Simulation summary

Within DFT-PBEsol, Ti3Ta3C4N2 (P4mm, no. 99) (remark: without LO-TO splitting) is found to have a maximum zone-center phonon frequency (no LO-TO splitting) of 701 cm^-1.
intermetallic Ta2CoAl3 (R-3m, no. 166) was studied in BEEF-vdW (remark: without LO-TO splitting), where its maximum zone-center phonon frequency (no LO-TO splitting) equals 544 cm^-1.
nickel cadmium antimonide (Ni4CdSb) (C2/m, no. 12) was studied in DFT-HSE06 (remark: doubtful; without LO-TO splitting), where its maximum zone-center phonon frequency (no LO-TO splitting) equals 226 cm^-1.
Within DFT-HSE06, intermetallic NbAuLi (Cmme, no. 67) (pressurized to 12 GPa) (remark: without LO-TO splitting) is found to have a maximum zone-center phonon frequency (no LO-TO splitting) of 502 cm^-1.